Simulation summary

Mn3FeNi12 (Cmmm) by DFT-LDA => density of states N(E) averaged over approximately EF ± 0.4 eV 0.987 states/eV per atom, spin polarization near the Fermi level -10.10 %, max. atomic spin moment ms 3.452 μB
MoGeSi (P4/nmm) by rSCAN => density of states N(E) averaged over approximately EF ± 0.4 eV 0.126 states/eV per atom
TiV2Mo (F-43m), Ag dopant on a Mo site, 12.5% Ag by DFT (PBEsol) => density of states N(E) averaged over approximately EF ± 0.4 eV 1.468 states/eV per atom
B2 MnPd by DFT-LDA => density of states N(E) averaged over approximately EF ± 0.4 eV 0.737 states/eV per atom, max. atomic spin moment ms 3.596 μB; vs measured: MnPd (CuAuI type, P4/mmm): ordered moment 4.4 μB (for Mn, 298 K, neutron diffraction)
ScRh2NiB (P4/mmm), neutral Rh antisite on the Sc site, 30-atom cell by HSE06 hybrid DFT => density of states N(E) averaged over approximately EF ± 0.4 eV 0.260 states/eV per atom, spin polarization near the Fermi level -21.57 %, net spin magnetic moment per cell 3.251 μB, max. atomic spin moment ms 1.924 μB
Pd3Cu (Pm-3m), Ni dopant on a Cu site, 1 in 8 by DFT (PBEsol) (remark: doubtful) => density of states N(E) averaged over approximately EF ± 0.4 eV 1.165 states/eV per atom
MgIrO4 (Pnc2), S dopant on an O site (next to 2 Ir and 1 Mg), 1 in 16 by r2SCAN meta-GGA => density of states N(E) averaged over approximately EF ± 0.4 eV 0.639 states/eV per atom
Hf3ZrPd2 (P4mm) by AM05 => density of states N(E) averaged over approximately EF ± 0.4 eV 0.688 states/eV per atom
PtPdSi2 (P2_1/m), under -2% of biaxial strain in the (100) plane (on the ordered crystal's own axes) by rSCAN => density of states N(E) averaged over approximately EF ± 0.4 eV 0.236 states/eV per atom
RuIr3O8 (R-3), neutral Ru antisite on the Ir site, 24-atom cell by r²SCAN-L => density of states N(E) averaged over approximately EF ± 0.4 eV 0.603 states/eV per atom
In9Sn2Bi (P4/mmm) by BEEF-vdW => density of states N(E) averaged over approximately EF ± 0.4 eV 0.515 states/eV per atom
Rb2NiBr4Cl2 (I4/mmm), neutral native Ni interstitial, 36-atom cell by DFT (PBEsol) (remark: doubtful: the moment doesn't fit the electron count, so bands are partly filled on this k-mesh) => density of states N(E) averaged over approximately EF ± 0.4 eV 0.392 states/eV per atom, spin polarization near the Fermi level -6.23 %, net spin magnetic moment per cell 0.585 μB, max. atomic spin moment ms 0.315 μB
V7Pd (Im-3m) by rSCAN (remark: doubtful: the average over energy may be far from the value at the Fermi level itself, and can even change the other way) => density of states N(E) averaged over approximately EF ± 0.4 eV 1.246 states/eV per atom
CuInSn2 (P4/mmm) by DFT-LDA => density of states N(E) averaged over approximately EF ± 0.4 eV 0.409 states/eV per atom
Sc5Sn3 (P63/mcm), Ge substituting for Sn, 16.7% Ge by BEEF-vdW => density of states N(E) averaged over approximately EF ± 0.4 eV 0.772 states/eV per atom
GdB4 (P4/mbm) by MS-PBEl => density of states N(E) averaged over approximately EF ± 0.4 eV 0.131 states/eV per atom, spin polarization near the Fermi level -18.74 %, max. atomic spin moment ms 6.819 μB; vs measured: ordered moment 7.14 μB (single crystal, for Gd, low temperature, 11B-enriched, spherical neutron polarimetry)